{"compound": "extra H atom at an interstitial site near the amorphous SiO₂/amorphous InGaZnO₄ interface", "system": "z = 1.9 Å into a-InGaZnO₄ (z = 0 at interface 2), nearest bonded atoms 1 O at q = +1 and 1 Zn at q = -1", "method": "HSE06", "remark": "one site in one model; one charge is only metastable; the H stays a proton, with its electrons on the stack's own atoms; this method missed its lab check", "thermodynamic transition level ε(+1/0) relative to the valence band maximum of amorphous InGaZnO₄ [eV]": 4.10, "conduction band minimum of amorphous InGaZnO₄ minus the (+1/0) charge transition level [eV]": -1.48, "thermodynamic transition level ε(+1/0) relative to the valence band maximum of amorphous SiO₂ [eV]": 5.26, "conduction band minimum of amorphous SiO₂ minus the (+1/0) charge transition level [eV]": 2.21}
{"compound": "an O vacancy with added H near the interface of amorphous Al2O3 on amorphous InGaZnO4", "system": "0.4 Å into the amorphous Al2O3 from interface 2", "method": "HISS", "remark": "one site in one model; one charge is only metastable; the passivant doesn't stay bonded at the defect; includes a wider rearrangement of the stack; an unsure charge correction; the same calculation in HSE06 missed its lab check", "thermodynamic transition level ε(+3/+2) relative to the valence band maximum of amorphous InGaZnO₄ [eV]": 4.89, "thermodynamic transition level ε(+3/+1) relative to the valence band maximum of amorphous InGaZnO₄ [eV]": 3.77}